Simulation summary

Calculations on the Si_Al defect (site 1 of 2) in GaAl₂InO₆ in R3, no. 146 (doped with 12.5% silicon) with GGA-PBE yield a lattice constant a of 5.085 Å, a lattice constant c of 13.42 Å, a mean distance from the doped site to its 6 nearest neighbours of 1.855 Å and a change in volume per atom of 0.208 %. With GGA-PBE, we obtain for V substituting for Mo in TiMoAl6 in C2/m (1 in 6) a density of states within about 0.4 eV of the Fermi level of 0.301 states/eV per atom. With GGA-PBEsol, we obtain for Al₂GaIn₅As₈ in Pm, no. 6 a density of 5.167 g/cm³, a mean distance to the nearest neighbour of 2.524 Å, a lattice constant a of 7.243 Å, a lattice constant b of 4.183 Å, a lattice constant c of 13.76 Å and a β of the conventional cell of 90.09 °. With GGA-PBE, we obtain for Cd₅SeTe₄ in R3m, no. 160 a lattice constant a of 4.624 Å and a lattice constant c of 56.55 Å.